First-principles data

We ran r2SCAN+SOC on the (11-20) surface of NbCu2 (P6/mmm) (4.2 Å film) and found that its vacuum work function is 4.62 eV. When tetragonal Sr-Mg-In-Sn compound SrMg₂InSn (I4mm) is calculated with AM05, the DOS near E_F (about ±0.4 eV) is 0.291 states/eV per atom.